A surface Hf atom (bonded to 6 O; 0.9 Å below the adsorbate-free surface's top heavy atom) beside reacted H2S (split into SH (on Hf) and H (on O)) on bare monoclinic HfO2(001) (coverage 0.95 per nm²) was studied in r2SCAN+rVV10 (remark: the surface is metastable, as it has a lower form; other products may be lower), where its shortest bond length Hf-O equals 2.04 Å and its longest bond length Hf-O equals 2.24 Å.